With LAK on r2SCAN geometries, we obtain for an O atom (bonded to 1 In and 2 Ga; 3.02 Å from the defect) at an O vacancy (charge +2; the missing O was bonded to 2 In, 1 Ga and 1 Zn; nearest metals Zn at 2.2 Å, In at 2.5 Å, In at 2.6 Å, Ga at 3.0 Å and Ga at 3.3 Å) in low-density a-InGaZnO₄ (ρ = 5.53 g/cm³) (remark: such values missed their lab check; a learned potential made the glass; includes a lasting rearrangement of the glass) an electric quadrupole coupling constant C_Q of the O-17 nucleus of 5.40 MHz.